First-principles data

According to r²SCAN on r²SCAN+rVV10 geometries, a surface In atom (bonded to 3 O and 3 F; 1.9 Å below the surface's top heavy atom; one of 3 alike) of F-terminated bixbyite In2O3(111) (10.1 F nm⁻²) (remark: one of several forms of this termination) has a ground-state partial charge on In from Bader analysis of 2.03 e, a net Bader charge of the core-ionized indium atom, core-hole charge included of 2.49 e and a spread of the In 3d5/2 initial-state shifts across like atoms (highest minus lowest) of 0.26 eV.
At the r2SCAN level, Li on Zn's site next to a vacancy of O in InGaZnO4 [P2/m] (Ga and Zn ordered in rows, charge +1, on the O site with 1 Zn at 1.98 Å and 3 In at 2.15 to 2.17 Å, atom: In with 5 O at 2.10 to 2.21 Å, 2.4 Å from the defect) shows a ground-state q_Bader(In) of 1.87 e and an In Bader charge variation ΔQ with respect to the perfect lattice of -0.07 e.